DFT results

Formula; Symmetry; System; Method; Tensile surface stress averaged over directions [N/m]
Bi2Nb3S6; P63/mcm; (10-11) surface, ending in S (out of BiS2) over Nb, half a plane of S, BiS (out of BiS2) and Nb; r2SCAN; 0.9
(100) MoSi surface; P4/nmm, tetragonal; terminated by a half-occupied layer of MoSi, with MoSi beneath; r2SCAN; 2.6
(10-10) Ba4Al5 surface; P63/mmc, hexagonal; Al-terminated, with a half-occupied layer of Ba and Ba2Al2 beneath; r2SCAN; 1.1
Sr2ZrTiO6; I4/m; (100) surface, ending in O over O and Sr2ZrTiO2; r2SCAN; 0.3
(100) Ba5Sb4 surface; Cmce, orthorhombic; Sb-terminated, with 2 Ba beneath; r2SCAN+rVV10; 0.2
(11-21) SrPt3Al2 surface; P6/mmm, hexagonal; terminated by a half-occupied layer of Pt, with SrPt2Al2 beneath; r2SCAN; 1.5
(010) CrVO4-type InPO4 surface; Cmcm, orthorhombic; terminated by a half-occupied layer of In, with 2 O beneath; r2SCAN; 0.1
Ba2Ir3O10; C2/m; (001) surface, ending in half a plane of O over IrO2; r2SCAN; 0.7
(331) Sr2Ir surface; Fm-3m, cubic; Sr-terminated, with Ir beneath; r2SCAN; 1.2
(10-17) BiSiSe3 surface; R-3, rhombohedral; Se-terminated, with Se (out of SiSe), Si (out of SiSe), BiSe and Se beneath; r2SCAN+rVV10; 0.3
(001) Rh2CrSn surface; I4/mmm, tetragonal; terminated by a half-occupied layer of CrSn, with 2 Rh beneath; r2SCAN; 0.8
C2H6KN4O4P; Fdd2; (010) surface, ending in H (out of NH) over NH (out of NH2), CO, O, H (out of NH2), NH, KP, N (out of NH) and NH2; r2SCAN+rVV10; -0.2
(100) BaBiBS4 surface; C2/m, monoclinic; S-terminated, with Bi beneath; r2SCAN; 0.4
(110) AgTe3 surface; Im-3m, cubic; terminated by a half-occupied layer of Te, with AgTe beneath; r2SCAN+rVV10; 0.8
(100) CaCuP2O7 surface; P21/c, monoclinic; Ca-terminated, with O beneath; r2SCAN; -0.8
(110) Nb5Mn4P4 surface; I4/m, tetragonal; terminated by a half-occupied layer of Nb, with Nb and P beneath; r2SCAN; 0.7
(0001) BaMg2Sb2 surface; P-3m1, trigonal; Mg-terminated, with Sb beneath; r2SCAN+rVV10; 0.4
lisiguangite (BiCuPtS3); -; (001) surface, Cu-terminated, with 2 S beneath; r2SCAN; 0.5
(110) antifluorite Be2C surface; -; terminated by a half-occupied layer of Be2C, with Be2C beneath; r2SCAN; 1.9
(001) ScTaRu2 surface; P4/mmm, tetragonal; terminated by a half-occupied layer of Sc, with Ru beneath; r2SCAN; 4.0
(001) ScVO2(SeO3)2 surface; P21/c, monoclinic; O2Se-terminated, with O beneath; r2SCAN; 0.4
BaMn3O6; C2/m; (110) surface, ending in BaO over 2 O; r2SCAN; 1.9
Y11In6Ge4; I4/mmm; (101) surface, ending in 2 In over Y; r2SCAN; 1.2
(0001) BaCaZn2Ge2 surface; P-3m1, trigonal; terminated by a half-occupied layer of Ba, with Ge beneath; r2SCAN; 0.4